Q: What does TPSSh give for Al1 Cs1 H6 K1 Li1 [F-43m, #216]?
A: The calculated band gap is 3.4 eV.

Q: What does HSE12s give for S1 Sb2 Y3 [P-3m1, #164]?
A: The calculated band gap is 0.0 eV.

Task: estimate the hybrid DFT (HSE06) result for the (110) face of MoPt2 intermetallic [Immm, #71] (d_slab = 11.3 Å).
Answer: calculated band gap 0.0 eV

Task: estimate the hybrid DFT (HSE06) result for the (001) face of MnAu2Sn6 intermetallic [Immm, #71] (d_slab = 7.1 Å).
Answer: calculated band gap 0.0 eV

Q: What does HSE06+D3(BJ) give for a two-dimensional crystal of Hf2 S3 Se3 Ta1 [R3, #146] (layer count 1)?
A: The calculated band gap is 0.0 eV.

Q: What does DFT (r2SCAN) give for MgLaPdAg intermetallic [R3m, #160]?
A: The calculated band gap is 0.0 eV.

Task: estimate the DFT (r2SCAN) result for the (110) face of SrY4In5 intermetallic [P4/mmm, #123] (d_slab = 5.3 Å).
Answer: calculated band gap 0.0 eV

Task: estimate the HSE12 result for a film, in (11-20) orientation, of As1 I6 Li2 Tl1 (slab thickness of about 11 Å, surface indexed in the ordered cell).
Answer: calculated band gap 2.5 eV

Q: What does DFT (LDA) give for Br3 Cl1 Ge1 Rb2(100) surface [Immm, #71] (d_slab = 12.9 Å)?
A: The calculated band gap is 1.5 eV.

Task: estimate the DFT (LDA) result for Hf1 S2 Se1 Sn2 Te3 [P1, #1].
Answer: calculated band gap 0.0 eV

Task: estimate the r2SCAN+D3(BJ) result for the rubidium sodium rhodium fluoride Rb2NaRhF6 [Fm-3m, #225].
Answer: calculated band gap 2.6 eV

Q: What does hybrid DFT (HSE06) give for the (100) surface of Sr2Pd2Ag [P4/mbm] (11.1 Å film)?
A: The calculated band gap is 0.0 eV.

Q: What does DFT (r2SCAN) give for the (110) face of YAuCuIn intermetallic [F-43m, #216] (d_slab = 9.5 Å)?
A: The calculated band gap is 0.0 eV.

Q: What does rev-vdW-DF2 give for the (110) face of lanthanum platinum phosphide La3Pt3P2 [Cmcm, #63] (d_slab = 7.8 Å)?
A: The calculated band gap is 0.0 eV.

Q: What does DFT (LDA) give for the (100) face of copper germanide Cu8Ge [I4/mmm, #139] (d_slab = 15.3 Å)?
A: The calculated band gap is 0.0 eV.

Q: What does hybrid DFT (HSE06) give for a (100) film of YTe2 (about 11 Å thick, with S for the outermost Te)?
A: The calculated band gap is 0.0 eV.

Q: What does hybrid DFT (HSE06) give for RuCo4Ni intermetallic [Amm2, #38]?
A: The calculated band gap is 0.0 eV.

Q: What does DFT (r2SCAN) give for As1 Sc2 Te1(11-20) surface [P63/mmc, #194] (d_slab = 7.8 Å)?
A: The calculated band gap is 0.0 eV.

Task: estimate the HISS result for the strontium nickel phosphide SrNi2P2 [I4/mmm, #139].
Answer: calculated band gap 0.0 eV
As measured, SrNi2P2 (phase not stated) has a band gap of 0 eV (a metal, no gap).

Q: What does r2SCAN+rVV10 give for the zirconium titanium nickel germanide ZrTi3Ni4Ge4 [P-43m, #215]?
A: The calculated band gap is 0.8 eV.

Q: What does hybrid DFT (HSE06) give for the (100) face of IrPtNi2Al4 intermetallic [I4mm, #107] (d_slab = 4.1 Å)?
A: The calculated band gap is 0.0 eV.

Q: What does HSEsol give for the (001) surface of Ta2Nb9 [C2/m] (6.2 Å film)?
A: The calculated band gap is 0.0 eV.

Task: estimate the r2SCAN-L result for the strontium lead silicide SrPbSi [Pnma, #62].
Answer: calculated band gap 0.0 eV

Task: estimate the DFT (PBEsol) result for the yttrium indium sulfide Y3InS [Cmcm, #63].
Answer: calculated band gap 0.0 eV